- TiRhPdSn (I4̄m2, #119): r2SCAN meta-GGA dNN(Rh–Sn) 2.79 Å, dNN(Ti–Pd) 2.79 Å, dNN(Ti–Rh) 2.79 Å